DFT results

formula & symmetry & case & method & remark & result \\
\hline
gas-phase reaction SiCl(CH3)3 + SiH(OSiH3)3 → Si(CH3)3(Si(OSiH3)3) + HCl & - & second reactant: a molecular model of a hydride; surface modeled: silica & ωB97X-D3(BJ) & - & activation entropy at 298 K and 1 bar (from separated reactants, singlet path) -156.0 J/(mol K); zero-point contribution to the activation enthalpy (from separated reactants, singlet path) -4.1 kJ/mol \\
thermal ALD of TiAl on Al-terminated γ-TiAl(110) from Ti(N(CH3)2)2Cl2, then AlH(CH3)2 & - & doses: 10 Pa for 2 s then 100 Pa for 10 s, with 5 s purges & a mean-field microkinetic model on optB88-vdW//rev-vdW-DF2 (worse than guessing on published processes) & this model missed its lab check; growth from the precursor alone may be false; the model has no sink for the precursor's carbon, so any that stays limits growth; some by-products' volatility is assumed; saturation is unsure, as dense layers rebuild the surface; the cycles deposit an excess of the co-reactant's metal, with solid AlN favoured; the co-reactant alone keeps depositing its own metal; not yet steady & net Al growth per cycle (300 °C) 1.2 atoms/nm²; net Ti growth per cycle (300 °C) 0.00 atoms/nm² \\
amorphous form of In2O3 & - & H atom (neighbours In at 1.88 Å (which has 4 O), In at 2.35 Å (4 O), In at 2.42 Å (5 O); nearest O at 2.86 and 2.89 Å) at an O vacancy holding one H (charge +1; as H on metal; the missing O was bonded to 3 In; nearest metals In at 2.2 Å, In at 2.2 Å, In at 2.3 Å, In at 3.8 Å and In at 3.8 Å) & LAK on r2SCAN geometries & such values missed their lab check, which had only other elements; a learned potential made the glass & quadrupole coupling C_Q of ²H 0.042 MHz; field-gradient asymmetry η 0.36 \\
gaseous ZrCp2 & - & name: bis(cyclopentadienyl)zirconium & ωB97M-V//ωB97X-D3(BJ) & not checked against measurements & vertical ionization energy 5.26 eV; adiabatic ionization energy 5.20 eV; vertical electron affinity 0.17 eV; adiabatic electron affinity 0.27 eV; anion vertical detachment energy 0.21 eV \\
a-InGaZnO4 (cooling rate 270 K/ps) & - & In atom (bonded to 6 O; 3.16 Å from the defect) at an O vacancy holding two H (charge 0; as two H on metals; the missing O was bonded to 1 In, 1 Ga and 2 Zn; nearest metals Ga at 1.9 Å, Zn at 2.1 Å, Zn at 3.1 Å, In at 3.3 Å and In at 3.4 Å) & HSE06 on r2SCAN geometries & such values missed their lab check, which had only other elements; a learned potential made the glass; includes a lasting rearrangement of the glass & quadrupole coupling C_Q of ¹¹⁵In -173 MHz \\
van der Waals stack of two oppositely oriented PtS2 monolayers in the AbC AcB arrangement & - & stacking order: bottom → top, anions: uppercase, doping: symmetric dual gate, carrier temperature: 300 K, geometry: fixed & rev-vdW-DF2 & not checked against measurements & share of the carriers on layer 1 from the bottom with 0.3×10¹³ electrons per cm² 0.42; share of the carriers on layer 2 from the bottom with 0.3×10¹³ electrons per cm² 0.58; share of the carriers on layer 1 from the bottom with 1×10¹³ electrons per cm² 0.42; share of the carriers on layer 2 from the bottom with 1×10¹³ electrons per cm² 0.58; share of the carriers on layer 1 from the bottom with 3×10¹³ electrons per cm² 0.43; share of the carriers on layer 2 from the bottom with 3×10¹³ electrons per cm² 0.57 \\
the aqueous cleavage of the In-O bond of In(OH)2(H2O)-OZn(OH)(H2O)2 (a cluster model of an oxide of In, Ga, Zn or Sn, such as IGZO or ITO) by water & - & 3 further explicit waters, in pure water, hydrolysis & ωB97M-V/SMD//B3LYP-D4 & this method missed its lab check; the metal has fewer neighbors than in many solids, so may react far more easily than its film; the metal may hold too few waters; ωB97M-V's barriers on metals are below measured ones; forms with a further bridge, which can be much lower, were left out & gas-phase electronic part of the Gibbs energy barrier at 25 °C 102.3 kJ/mol; continuum solvation part of the Gibbs energy barrier at 25 °C -57.2 kJ/mol; zero-point part of the Gibbs energy barrier at 25 °C -3.4 kJ/mol; thermal enthalpy part of the Gibbs energy barrier at 25 °C -0.5 kJ/mol; entropic (-TΔS) part of the Gibbs energy barrier at 25 °C 0.2 kJ/mol \\
O interstitial at an asymmetric CSL boundary in bcc Mo, Σ = 17, θ = 61.9°, boundary planes (1 -5 5)/(-7 -1 1) & - & stability rank 32 (of 60 sites, from the most stable down) by ML interatomic potential, 0.71 solute atoms per nm² of area & RPBE & not checked against measurements & segregation energy from its most stable site in bulk Mo (negative if bound) -1.08 eV \\
amorphous indium zinc oxide with an atomic In:Zn ratio of 1:3 & - & Zn atom (bonded to 4 O; 3.29 Å from the defect) at an O vacancy (charge +2; the missing O was bonded to 4 In; nearest metals In at 2.2 Å, In at 2.5 Å, In at 2.6 Å, In at 2.6 Å and Zn at 2.9 Å) & LAK on r2SCAN geometries & such values missed their lab check; a learned potential made the glass & quadrupole coupling C_Q of ⁶⁷Zn -10.3 MHz \\
amorphous SiO2 film surface with an areal OH density of 4.1/nm² & - & reaction O-H* + Al(iBu)3 → O-Al(iBu)2* + isobutane (Al(iBu)3 = triisobutylaluminium), supercell area 1.45 nm², p_gas = 10 Pa & transition-state theory on r2SCAN+rVV10 & this method missed its lab check on sticking probabilities; one patch of a glass that a learned potential made; the adsorbed and transition states count from slightly different forms of the surface; the reference surface relaxed to a lower form; the slab has a lower form & Arrhenius activation energy of the reaction from the adsorbed state (250 °C) 0.28 eV; log10 of the prefactor of the reaction from the adsorbed state in s⁻¹ (250 °C) 11.7; log10 of the rate constant of the reaction from the adsorbed state in s⁻¹ (250 °C) 9.1 \\
4H-SiC & P63mc & interstitial He, in the lowest form on its migration path & DFT-r2SCAN & a rival form or path lies close; not checked against measurements & lowest principal value of the elastic dipole (positive if it expands the crystal) (charge 0) 3.6 eV; middle principal value of the elastic dipole (positive if it expands the crystal) (charge 0) 5.7 eV; highest principal value of the elastic dipole (positive if it expands the crystal) (charge 0) 5.7 eV \\
isolated neutral Be–La atom pair & - & spin treatment: unrestricted, state: lowest found & scalar-relativistic r2SCAN & - & net number of unpaired spins (0.4 Å apart) 1; net number of unpaired spins (0.45 Å apart) 1; net number of unpaired spins (0.6 Å apart) 1; net number of unpaired spins (0.7 Å apart) 1; net number of unpaired spins (0.8 Å apart) 1; net number of unpaired spins (0.9 Å apart) 1 \\
gas-phase reaction GaMe2F → GaMe2 + F & - & - & a collision-limit estimate on ωB97M(2)//PBE0-D3(BJ) & not checked against measurements & log10 of an upper bound on the high-pressure rate constant in s⁻¹ (200 °C) -45.6; log10 of an upper bound on the high-pressure rate constant in s⁻¹ (300 °C) -34.7; log10 of an upper bound on the high-pressure rate constant in s⁻¹ (400 °C) -27.0 \\
Ge & Fd-3m & substitutional P solute on the Ge site at a coherent (111) twin boundary, q = +1, with respect to the same defect in the bulk & r2SCAN (VASP) & not checked against measurements & site energy (1.2 Å from the fault's middle, in hexagonal stacking) -0.018 eV; site energy (2.1 Å from the fault's middle, in cubic stacking) -0.022 eV; site energy (4.5 Å from the fault's middle, in cubic stacking) 0.001 eV; site energy (5.3 Å from the fault's middle, in cubic stacking) -0.004 eV \\
amorphous In-Ga-Zn oxide (In:Ga:Zn = 2:1:1) & - & Zn atom (bonded to 5 O; 3.15 Å from the defect) at an O vacancy (charge +2; the missing O was bonded to 3 In and 1 Zn; nearest metals In at 2.1 Å, In at 2.4 Å, Zn at 2.5 Å, In at 2.8 Å and Zn at 3.1 Å) & LAK on r2SCAN geometries & such values missed their lab check; a learned potential made the glass; includes a lasting rearrangement of the glass; the sign means little, as η is near 1 & quadrupole coupling C_Q of ⁶⁷Zn 23.3 MHz \\
bare TiN(100) & - & reaction RuO4 → RuO3* + O* at a full inhibitor layer of pyrrole (bound by pyrrole → C4H4N* + ½ H2; 3.9 per nm²), less one molecule per cell,, 1.78 nm² cell & rev-vdW-DF2//r2SCAN+rVV10 & not checked against measurements; an unconfirmed saddle; the inhibitors move aside, over an unknown barrier & transition-state energy (relative to the separated reactants) -4.45 eV; shift of the transition-state energy by the inhibitor (inhibited less uninhibited surface, each at its best site) 1.17 eV \\
single sulfur atom on an unsupported h-BN monolayer missing one nitrogen atom & - & the relaxed defect's two sides differ, and one is called the upper & RPBE-D3(0) on r2SCAN+rVV10 geometries & barely checked against measurements & binding energy (at its deepest site, against the free atom, positive if bound) 5.57 eV; energy relative to an adatom on the pristine sheet (at its deepest site) -4.85 eV \\
gaseous WEtCl5 & - & name: pentachloro(ethyl)tungsten & binary-encounter-Bethe (BEB) theory on Hartree-Fock orbitals with an ωB97M-V threshold & not checked against measurements; Hartree-Fock's electronic state may differ from DFT's & peak total electron-impact ionization cross section 24.1 Å²; electron energy at the peak of the ionization cross section 74 eV \\
bare alpha-Al2O3 (0001) & - & C atom (bonded to H and 2 C; one of 5 alike) of intact adsorbed aniline, adsorbed at an areal density of 0.73/nm² & HSE06 ΔSCF on r2SCAN+rVV10 geometries & - & core-level C 1s binding energy (from the vacuum level of the adsorbate-free surface, calibrated to one measured line) 290.80 eV \\
interstitial O at the coincidence interface of tetragonal MoSi2(110) with β-Si3N4(0001) & - & energetically preferred interstitial site, solute coverage of one atom per 0.53 nm², surface unit cells matched 3:1, relative rotation 29.9°, 3.1% and 2.8% strain on Si3N4 & DFT-r2SCAN & not checked against measurements; an idealized interface, with no sites tried inside the Si3N4 & segregation energy from an interstitial site in bulk MoSi2 (negative if bound) -4.13 eV \\
amorphous Si3N4 film surface with NH2 and NH site densities of 4.3 and 4.3 nm⁻², respectively & - & reaction N-H* + Mo(NtBu)2(NMe2)2 → N-Mo(NtBu)2(NMe2)* + HNMe2 (Mo(NtBu)2(NMe2)2 = bis(tert-butylimido)bis(dimethylamido)molybdenum) at a full inhibitor layer of butanal (bound by butanal → C4H8O*; 0.9 per nm²), supercell area 1.16 nm², p_gas = 10 Pa & transition-state theory on HSE06-D3(BJ)//r2SCAN+rVV10 & not checked against measurements; crowded by its periodic images; its edge-sharing tetrahedra may be unusually reactive; one patch of a glass that a learned potential made; the slab has a lower form; with estimated vibrations & log10 of the net rate per site in s⁻¹, ignoring competing reactions (150 °C) 1.5; log10 of the net rate per site in s⁻¹, ignoring competing reactions (250 °C) 0.4; log10 of the net rate per site in s⁻¹, ignoring competing reactions (350 °C) -0.4 \\
gaseous La(iPrCp)2 & - & name: bis(isopropylcyclopentadienyl)lanthanum & binary-encounter-Bethe (BEB) theory on Hartree-Fock orbitals with an ωB97M-V threshold & not checked against measurements; Hartree-Fock's electronic state may differ from DFT's & electron-impact ionization rate coefficient (Maxwellian electrons, kT = 2 eV) 8.9e-15 m³/s; electron-impact ionization rate coefficient (Maxwellian electrons, kT = 3 eV) 2.9e-14 m³/s; electron-impact ionization rate coefficient (Maxwellian electrons, kT = 5 eV) 9.8e-14 m³/s; electron-impact ionization rate coefficient (Maxwellian electrons, kT = 10 eV) 3.6e-13 m³/s \\
metathesis reaction GaF3 + SiH2Cl2 → GaHF2 + SiHCl2F in the gas phase & - & - & r2SCAN-D4//ωB97X-D3(BJ) & not checked against measurements & reaction enthalpy at 298 K -92.5 kJ/mol \\
the gas-phase reaction SiH2(NHtBu)2 + HF → SiH2F(NHtBu) + tBuNH2 & - & - & r2SCAN-D4//PBE0-D3(BJ) & not checked against measurements; the barrier from the reactants' complex may be much higher & activation enthalpy at 298 K (one step, from separated reactants) -8.2 kJ/mol \\
amorphous phase of In-Ga-Zn-O with 4:1:1 cation stoichiometry & - & O atom (bonded to 2 In and 1 Ga; 3.76 Å from the defect) at an O vacancy (charge 0; the missing O was bonded to 1 In and 2 Ga; nearest metals Ga at 1.4 Å, In at 1.9 Å, Ga at 2.0 Å, In at 3.5 Å and In at 3.6 Å) & DFT-r2SCAN & such values missed their lab check; a learned potential made the glass & quadrupole coupling C_Q of ¹⁷O 4.89 MHz; field-gradient asymmetry η 0.77 \\
magnesium- and germanium-codoped wurtzite GaN, with 16.7% and 16.7% of cation sites occupied, respectively & - & 0 GPa, Ga32Mg8Ge8N48 quasirandom supercell, single configuration & r2SCAN+rVV10 & - & density 5.548 g/cm³; effective polar phonon frequency (perpendicular to c) 544 cm-1; effective polar phonon frequency (along c) 524 cm-1 \\
substrate-free GeO2 film (tetragonal rutile, P42/mnm) with (101) orientation and 6 layers of cations & - & 2×1 supercell, 1 NH3 adsorbed on each surface per 46 Å² cell & r2SCAN+rVV10 & not checked against measurements & mean bond length in cation layer 1 (counted from the surface, mean of both faces) 1.870 Å; mean bond length in cation layer 2 (counted from the surface, mean of both faces) 1.888 Å; mean bond length in cation layer 3 (counted from the surface, mean of both faces) 1.888 Å \\
isolated neutral He–In atom pair & - & lowest state found, E(AB) − E(A) − E(B) & scalar-relativistic Hartree-Fock & not checked against measurements & interaction energy (0.3 Å apart) 863.9 eV; interaction energy (0.35 Å apart) 595.4 eV; interaction energy (0.4 Å apart) 420.2 eV; interaction energy (0.45 Å apart) 304.1 eV; interaction energy (0.5 Å apart) 225.9 eV; interaction energy (0.6 Å apart) 133.5 eV \\
CH3C(C)C(CH3)CHO + O → CH3C(C)C(CH3)CO + OH reaction with all species adsorbed on Ru(10-15) & - & - & harmonic transition-state theory on RPBE//rev-vdW-DF2 & - & log10 of the forward rate constant in s⁻¹ (200 °C, per site at unit coverages) -8.2; log10 of the forward rate constant in s⁻¹ (300 °C, per site at unit coverages) -4.4; log10 of the forward rate constant in s⁻¹ (400 °C, per site at unit coverages) -1.8; log10 of the backward rate constant in s⁻¹ (300 °C, per site at unit coverages) -4.7 \\
gaseous GaCl2(OCH2CF3)⁻ & - & doublet, anion of: dichloro(2,2,2-trifluoroethoxo)gallium & ωB97X-D3(BJ) & - & Hirshfeld charge on the Ga atom 0.23 e; Hirshfeld charge on each Cl atom -0.37 e; Hirshfeld charge on the 2,2,2-trifluoroethoxo ligand -0.48 e; Hirshfeld spin population on the Ga atom 0.73; Hirshfeld spin population on each Cl atom 0.10; Hirshfeld spin population on the 2,2,2-trifluoroethoxo ligand 0.06 \\
sublimation 1/6 Al6(C3H7N)6H6(s) → AlC3H8N(g) (C3H7N has SMILES CC(C)[N-2]) & - & P-1 phase, molecular solid, 4 formula units in each primitive cell & PBE0-D4//rev-vdW-DF2 & the same calculation in rev-vdW-DF2 missed its lab check on differences between like compounds & static sublimation energy (no vibrations) 558.8 kJ/mol; sublimation enthalpy at 298 K (estimated as the static energy minus 2RT) 553.9 kJ/mol \\
polar o-ZrO2 with 6.25% of the cations replaced by La and 1.56% of the O sites left vacant as compensation & - & (111) epitaxial film, +2% biaxial strain, alloy modeled by one Zr30La2O63 SQS & HSE06 on r2SCAN+rVV10 geometries & not checked against measurements & computed band gap (counting any defect levels) 4.95 eV \\